DFT results

rhombohedral CaSiH6 (R-3, rhombohedral) / r2SCAN / hole mass (harmonic mean over directions) 0.774 m_e
monoclinic BeP2 (P21/c, monoclinic), under 10 GPa pressure / PBEsol / hole mass (harmonic mean over directions) 0.378 m_e
monoclinic Li2BaGeS3Se (Cm, monoclinic) / r2SCAN / hole mass (harmonic mean over directions) 0.940 m_e
orthorhombic SnTiO3 (Amm2, orthorhombic), same cell size and shape as GeTiO3 / MS2 / hole mass (harmonic mean over directions) 0.413 m_e
orthorhombic YLu2TaO7 (Cmcm, orthorhombic), +0.75% (001) biaxial strain / r2SCAN / hole mass (harmonic mean over directions) 1.601 m_e / energy relative to the unstrained cell 1.164 meV/atom / mean in-plane stress, positive in tension 2.476 GPa
C14H4Te12 (P21) / r²SCAN+D3(BJ) / hole mass (harmonic mean over directions) 0.831 m_e
trigonal SnBi4S7 (P-3m1, trigonal) / GLLB-SC (remark: doubtful) / hole mass (harmonic mean over directions) 0.740 m_e
C14H12O8S4 (P-1), at 3 GPa / HSE06+D3(BJ) (remark: doubtful) / hole mass (harmonic mean over directions) 2.210 m_e
MgGeO3 ilmenite, uniaxially strained by -0.5% along [0001] / r²SCAN+rVV10 / hole mass (harmonic mean over directions) 2.001 m_e
trigonal ordered Sc0.5Ga0.5Y3N4 (P3m1, trigonal), same cell size and shape as ScIn6GaN8 / LDA / hole mass (harmonic mean over directions) 2.427 m_e
BaSrAl4O8 (P1) / PBEsol (remark: doubtful) / hole mass (harmonic mean over directions) 9.188 m_e
triclinic C16H10ZnN4O2 (P-1, triclinic) / GAM (remark: doubtful) / hole mass (harmonic mean over directions) 3.114 m_e
orthorhombic Na2ZnBr4 (Cmmm, orthorhombic), +1% (001) biaxial strain / HSE06 (remark: doubtful) / hole mass (harmonic mean over directions) 1.171 m_e
triclinic C3H3N7S3 (P-1, triclinic), under 3 GPa pressure / rVV10 (remark: doubtful: the cell isn't fully relaxed) / hole mass (harmonic mean over directions) 2.174 m_e
orthorhombic ordered Ga0.8Al0.2As0.2P0.8 (Imm2, orthorhombic), sheared by +2.25% between the [100] and [010] axes / SCAN+rVV10 / hole mass (harmonic mean over directions) 0.237 m_e
monoclinic C4H10N12O8 (C2/c, monoclinic) / r²SCAN+D4 (remark: doubtful: the k-points may have missed a band edge, or a crossing of bands) / hole mass (harmonic mean over directions) 2.447 m_e